First-principles data

| compound | case | theory | remark | result |
|---|---|---|---|---|
| clean Ge(001)-2×1 | reaction SnH4(g) → SnH3* + H* (dissociative adsorption) at the two atoms of one dimer (bare Ge and bare Ge), 2.56 nm² cell | transition-state theory on RPBE//r²SCAN+rVV10 | r2SCAN+rVV10 missed its lab check on barriers; a barrierless path may exist | decadic logarithm of the rate per available site in 1/s, from the gas phase over the barrier, at 1 Torr and 300 °C -0.2; decadic logarithm of the rate per available site in 1/s, from the gas phase over the barrier, at 1 Torr and 400 °C 0.2; decadic logarithm of the rate per available site in 1/s, from the gas phase over the barrier, at 1 Torr and 500 °C 0.5 |
| α-cristobalite SiO2(101) with 4.9 single silanols per nm² | reaction O-Ge(OMe)3* + H2O → O-Ge(OH)(OMe)2* + MeOH (co-reactant's ligand exchange; following O-H* + Ge(OMe)4 → O-Ge(OMe)3* + MeOH; the grafted Ge is bonded to one O of the surface), 1.63 nm² cell | transition-state theory on HSE06-D3(BJ)//r²SCAN+rVV10 with a CCSD(T) cluster correction | r2SCAN+rVV10 missed its lab check on barriers; a higher saddle may lie on the way; this method's largest rise lies between other states | decadic logarithm of the rate of passage over the barrier (s⁻¹ per empty site) starting from gas at 1 Torr and 100 °C -1.4; decadic logarithm of the rate of passage over the barrier (s⁻¹ per empty site) starting from gas at 1 Torr and 200 °C -0.7; decadic logarithm of the rate of passage over the barrier (s⁻¹ per empty site) starting from gas at 1 Torr and 300 °C -0.2; decadic logarithm of the rate of passage over the barrier (s⁻¹ per empty site) starting from gas at 1 Torr and 400 °C 0.2; log10(k/s⁻¹) from the adsorbed state at 100 °C 0.4; log10(k/s⁻¹) from the adsorbed state at 200 °C 3.0 |